formula, case, theory, remark, passivation reaction energy (negative if exothermic) exchanging atoms with grey As and Si (Fermi level at mid-gap of Si0.75Ge0.25) [eV]
"Si dangling bond (backed by one Ge, one O and one Si) with As in place of the Si near the interface of HfO2/SiO2 on Si0.75Ge0.25(001) strained to Si", "0.6 Å from interface 1 into the Si0.75Ge0.25, whose upper (001) face abuts SiO2", HSE06 hybrid DFT, one site in one model; not checked against measurements, -0.03